PBEsol+U run on CsKMnF4 in I4mm, on the lattice of RbKMnF4 finished: largest atomic spin magnetic moment = 4.638 Bohr magnetons